[RPBE] interstitial C at the asymmetric 35.4° grain boundary (1 -4 1)/(-11 -4 5) (Σ27) in bcc Mo, site ranked 2 of 67 from the most stable by a learned potential, 0.79 solute atoms per nm² (remark: not checked against measurements; the solute changed the boundary's structure): segregation energy from its most stable site in bulk Mo (negative if bound) = -2.37 eV